Calculated properties

We ran GFN1-xTB (tight binding) on ordered Ge0.25Si0.75C (P3m1) and found that its theoretical band gap Eg is 2.63 eV.

Experimentally, unstrained In0.5Ga0.5As (alloy, F-43m) has a band gap of 0.75 eV. When CuAu-I ordered In0.5Ga0.5As (+1.5% biaxial strain in the (001) plane) is calculated with HSE06, the theoretical band gap Eg is 0.30 eV.

We ran LDA on SnGe2O6 (C2) (+1% biaxial strain in the (010) plane) (remark: doubtful: it relaxed to a cell whose proportions differ from the given one's by over 8%) and found that its theoretical band gap Eg is 2.21 eV.

When ScInGa2O6 (R3) is calculated with HSEsol, the theoretical band gap Eg is 4.10 eV.

We ran PBEsol on Cd4Mg2S3Se3 (P3m1) and found that its theoretical band gap Eg is 1.09 eV.

When Fe (Im-3m) is measured, the band gap is 0 eV (a metal, no gap). When Fe (Im-3m) (started as Fmmm) is calculated with PBEsol, the theoretical band gap Eg is 0.00 eV.

When Na2LiS3 (Amm2) (-2% biaxial strain in the (001) plane) is calculated with HSE06, the theoretical band gap Eg is 1.53 eV.

When Al5InAs3P3 (P1) (+2.4% uniaxial strain along [100]) is calculated with PBEsol, the theoretical band gap Eg is 1.29 eV.

We ran PBEsol+D3(BJ) on GaAl2As2Bi (P3m1) and found that its theoretical band gap Eg is 0.00 eV.

When TaNb3Se6 (Pm) (+2% biaxial strain in the (001) plane) is calculated with r2SCAN, the theoretical band gap Eg is 0.00 eV.

We ran GW (G₀W₀@PBE) on ordered In0.5Al0.5Sb (P-4m2) (-0.75% biaxial strain in the (001) plane) and found that its theoretical band gap Eg is 0.82 eV.

We ran PBE+D3(BJ) on AlB7P8 (Imm2) (at 0.5 GPa) and found that its theoretical band gap Eg is 0.00 eV.

We ran PBEsol on Ru2RhCo (Pmm2) (+3% biaxial strain in the (001) plane, other dimensions held) and found that its theoretical band gap Eg is 0.00 eV.

When Co3InSnS2 (R-3m) (+3% biaxial strain in the (11-20) plane) is calculated with rev-vdW-DF2, the theoretical band gap Eg is 0.20 eV.

In the lab, GeO2 (P3221) shows a band gap of 6.6 eV (hexagonal, quartz type). When quartz-type GeO2 is calculated with HSE06@PBE, the theoretical band gap Eg is 5.06 eV.

When AgLiTaNbO6 (R3) is calculated with PBE0@PBE, the theoretical band gap Eg is 5.00 eV.